NiTi₂O₁₀P₂ in P2₁/c was studied in r2SCAN+U, where its shear modulus μ equals 63.3 GPa, its modulus of elasticity in tension equals 161 GPa, its Poisson's coefficient ν equals 0.27, its calculated density equals 3.62 g/cm3, its bulk modulus (K) equals 113 GPa and its universal anisotropy factor A_U equals 0.33. Within r²SCAN, the Tm-Fe-Ga compound TmFe₆Ga₆ in Immm is found to have a shear modulus μ of 72.8 GPa, a modulus of elasticity in tension of 184 GPa, a Poisson's coefficient ν of 0.26, a calculated density of 8.38 g/cm3, a bulk modulus (K) of 130 GPa and a universal anisotropy factor A_U of 0.39. TaAgTeO₆ in P-31c was studied in r²SCAN, where its shear modulus μ equals 24.1 GPa, its modulus of elasticity in tension equals 65.7 GPa, its Poisson's coefficient ν equals 0.37, its calculated density equals 6.88 g/cm3, its bulk modulus (K) equals 57.8 GPa and its universal anisotropy factor A_U equals 4.8. the Ba-Mg-Zn compound Ba₅Mg₄Zn₄ in I4/m was studied in r²SCAN, where its shear modulus μ equals 12.7 GPa, its modulus of elasticity in tension equals 32.3 GPa, its Poisson's coefficient ν equals 0.27, its calculated density equals 4.11 g/cm3, its bulk modulus (K) equals 23.2 GPa and its universal anisotropy factor A_U equals 0.30. Within r²SCAN, the Ti-Pd-Ag compound TiPd₆Ag in P4/mmm is found to have a shear modulus μ of 54.0 GPa, a modulus of elasticity in tension of 147 GPa, a Poisson's coefficient ν of 0.36, a calculated density of 10.9 g/cm3, a bulk modulus (K) of 172 GPa and a universal anisotropy factor A_U of 2.0. Within r²SCAN, La4MgRh in F-43m is found to have a shear modulus μ of 17.0 GPa, a modulus of elasticity in tension of 45.0 GPa, a Poisson's coefficient ν of 0.33, a calculated density of 6.07 g/cm3, a bulk modulus (K) of 43.2 GPa and a universal anisotropy factor A_U of 0.18. Y3CrC3 in Cmcm was studied in r²SCAN, where its shear modulus μ equals 69.8 GPa, its modulus of elasticity in tension equals 177 GPa, its Poisson's coefficient ν equals 0.26, its calculated density equals 5.18 g/cm3, its bulk modulus (K) equals 124 GPa and its universal anisotropy factor A_U equals 0.29. Within r2SCAN+U, the magnesium manganese indium oxide MgMnInO₄ in P4₁22 is found to have a shear modulus μ of 56.9 GPa, a modulus of elasticity in tension of 152 GPa, a Poisson's coefficient ν of 0.34, a calculated density of 5.29 g/cm3, a bulk modulus (K) of 156 GPa and a universal anisotropy factor A_U of 1.8. Within r2SCAN+rVV10, InY₈Sb₃Te₄ in R-3m is found to have a shear modulus μ of 37.2 GPa, a modulus of elasticity in tension of 93.1 GPa, a Poisson's coefficient ν of 0.25, a calculated density of 5.99 g/cm3, a bulk modulus (K) of 62.1 GPa and a universal anisotropy factor A_U of 1.3. Within r²SCAN, the gold aluminum sulfide AuAl₅S₈ in F-43m is found to have a shear modulus μ of 37.8 GPa, a modulus of elasticity in tension of 100 GPa, a Poisson's coefficient ν of 0.33, a calculated density of 3.79 g/cm3, a bulk modulus (K) of 96.4 GPa and a universal anisotropy factor A_U of 1.1. Within r²SCAN, Sc₄SeS₂ in R-3m is found to have a shear modulus μ of 47.3 GPa, a modulus of elasticity in tension of 120 GPa, a Poisson's coefficient ν of 0.27, a calculated density of 3.87 g/cm3, a bulk modulus (K) of 86.3 GPa and a universal anisotropy factor A_U of 1.2. the Zn-In-Ga compound Zn₂InGa₂ in I4/mmm was studied in r²SCAN, where its shear modulus μ equals 25.5 GPa, its modulus of elasticity in tension equals 67.0 GPa, its Poisson's coefficient ν equals 0.31, its calculated density equals 6.85 g/cm3, its bulk modulus (K) equals 59.1 GPa and its universal anisotropy factor A_U equals 1.2.